Calculated properties

Calculations on interstitial-type O defect near the boundary of a SiO2 layer on Si3N4 (d = 1.4 Å from interface 2 into a-Si3N4, bonding: 2 Si (q = +2), 2 Si (q = -2)) with r2SCAN (remark: one site in one model; one charge is only metastable; the glass itself may hold the carrier; includes a wider rearrangement of the stack; the defect moves or rebonds away from this site; not converged with the cell's size; its depth differs with its charge; the same calculation in HSE06 missed its lab check) yield a transition level above valence band of amorphous Si3N4 (+2/+1) of -0.42 eV.